DFT results

- amorphous InGaZnO_x (In/Ga/Zn molar ratio 1/3/6), O atom (neighbours Ga at 1.80 Å (which has 4 O), Zn at 1.92 Å (4 O), Zn at 1.94 Å (2 O); 3.05 Å from the defect) at an O vacancy holding one H (charge -1; as H on metal; the missing O was bonded to 1 Ga and 3 Zn; nearest metals Zn at 1.5 Å, Ga at 1.7 Å, Zn at 2.0 Å, Zn at 2.3 Å and Ga at 3.5 Å): r²SCAN (remark: not checked against measurements; a learned potential made the glass; metals trap two of the electrons, and in HSE06 such forms are almost never as stable as charge +1; without the cell's charged background, about 0.2 eV higher per unit of positive charge; with the core hole its sign may differ) O 1s binding energy shift in the initial-state approximation, relative to the O mean in the pristine film -0.52 eV, O 1s binding energy shift without final-state effects, relative to the same atom in the absence of the defect -0.58 eV
- In-Ga-O in the amorphous phase (In:Ga at. ratio 1:2), O atom (bonded to 1 In and 2 Ga; 3.01 Å from the defect) at interstitial H (charge +1; as a hydroxyl; nearest metals Ga at 2.4 Å, Ga at 2.5 Å, In at 2.6 Å, Ga at 2.9 Å and In at 3.3 Å): r²SCAN (remark: not checked against measurements; a learned potential made the glass; includes a lasting rearrangement of the glass; without the cell's charged background, about 0.2 eV higher per unit of positive charge; with the core hole its sign may differ) O 1s binding energy shift in the initial-state approximation, relative to the O mean in the pristine film 0.23 eV, O 1s binding energy shift without final-state effects, relative to the same atom in the absence of the defect -0.11 eV
- amorphous In-Ga-Zn oxide (In:Ga:Zn = 3:2:1), O atom (bonded to 2 In and 2 Ga; 3.31 Å from the defect) at an O vacancy with one H 6.8 Å away (charge +1; as H on metal; the missing O was bonded to 2 In, 1 Ga and 1 Zn; the metals nearest to the vacant site are Zn at 1.9 Å, In at 1.9 Å, Ga at 2.3 Å, In at 2.5 Å and In at 3.4 Å): r²SCAN (remark: not checked against measurements; a learned potential made the glass; includes a lasting rearrangement of the glass; without the cell's charged background, about 0.2 eV higher per unit of positive charge; with the core hole its sign may differ) O 1s binding energy shift in the initial-state approximation, relative to the O mean in the pristine film 0.30 eV, O 1s binding energy shift without final-state effects, relative to the same atom in the absence of the defect -0.06 eV
- In-Ga-O in the amorphous phase (In:Ga at. ratio 2:1), O atom (bonded to 3 In and 1 Ga; 3.35 Å from the defect) at interstitial H (charge +1; as a hydroxyl; nearest metals In at 2.5 Å, In at 2.6 Å, In at 2.8 Å, Ga at 2.8 Å and In at 3.1 Å): r²SCAN (remark: not checked against measurements; a learned potential made the glass; without the cell's charged background, about 0.2 eV higher per unit of positive charge; with the core hole its sign may differ) O 1s binding energy shift in the initial-state approximation, relative to the O mean in the pristine film 0.13 eV, O 1s binding energy shift without final-state effects, relative to the same atom in the absence of the defect 0.09 eV
- Ga-Zn-O in the amorphous phase (Ga:Zn at. ratio 1:5), O atom (bonded to 1 Ga and 3 Zn; 3.31 Å from the defect) at an O vacancy holding one H (charge +1; as H on metal; the missing O was bonded to 1 Ga and 3 Zn; nearest metals Zn at 1.9 Å, Ga at 2.0 Å, Zn at 2.0 Å, Zn at 2.4 Å and Zn at 3.1 Å): r²SCAN (remark: not checked against measurements; a learned potential made the glass; without the cell's charged background, about 0.2 eV higher per unit of positive charge; with the core hole its sign may differ) O 1s binding energy shift in the initial-state approximation, relative to the O mean in the pristine film 0.40 eV, O 1s binding energy shift without final-state effects, relative to the same atom in the absence of the defect -0.13 eV
- amorphous InGaZnO_x (In/Ga/Zn molar ratio 2/3/1), O atom (bonded to 4 In; to 3 In without the defect; 3.58 Å from the defect) at interstitial H (charge +1; as a hydroxyl; nearest metals Zn at 2.5 Å, In at 2.7 Å, Zn at 2.7 Å, In at 2.8 Å and Ga at 3.1 Å): r²SCAN (remark: not checked against measurements; a learned potential made the glass; includes a lasting rearrangement of the glass; without the cell's charged background, about 0.2 eV higher per unit of positive charge; with the core hole its sign may differ) O 1s binding energy shift in the initial-state approximation, relative to the O mean in the pristine film -0.20 eV, O 1s binding energy shift without final-state effects, relative to the same atom in the absence of the defect 0.24 eV
- In-Ga-O in the amorphous phase (In:Ga at. ratio 3:1), O atom (bonded to 4 In; 2.84 Å from the defect) at interstitial H (charge -1; as a hydroxyl; nearest metals Ga at 2.4 Å, In at 2.6 Å, In at 2.7 Å, In at 2.8 Å and In at 2.9 Å): r²SCAN (remark: not checked against measurements; a learned potential made the glass; metals trap two of the electrons, and in HSE06 such forms are almost never as stable as charge +1; includes a lasting rearrangement of the glass; without the cell's charged background, about 0.2 eV higher per unit of positive charge; with the core hole its sign may differ) O 1s binding energy shift in the initial-state approximation, relative to the O mean in the pristine film 0.11 eV, O 1s binding energy shift without final-state effects, relative to the same atom in the absence of the defect -0.25 eV
- amorphous In-Zn oxide (In:Zn = 5:1), O atom (neighbours In at 2.11 Å (which has 5 O), In at 2.16 Å (6 O), In at 2.31 Å (6 O), In at 2.36 Å (6 O)), defect-free, quenched sample 3: r²SCAN (remark: not checked against measurements; a learned potential made the glass) O 1s binding energy shift in the initial-state approximation, relative to the O mean in the pristine film 0.00 eV